First-principles data

PBE gives tetragonal dipotassium hexachloropalladate in No. 87 a computed band gap Eg of 1.29 eV.